According to DD-RSH-CAM, the point defect As_Ga in 3C-GaP has a r_min(As–P), charge state q = +2 of 2.35 Å, an As displacement from the ideal lattice site, charge state +2 of 0.02 Å, a r_min(As–P), charge state q = +1 of 2.38 Å, an As displacement from the ideal lattice site, charge state +1 of 0.06 Å, a r_min(As–P), charge state q = 0 of 2.41 Å and an As displacement from the ideal lattice site, charge state 0 of 0.20 Å.
At the HSE06 hybrid DFT level, the point defect As_B in zincblende BP shows a r_min(As–P), charge state q = +1 of 2.24 Å, an As displacement from the ideal lattice site, charge state +1 of 0.03 Å, a r_min(As–P), charge state q = 0 of 2.25 Å and an As displacement from the ideal lattice site, charge state 0 of 0.09 Å.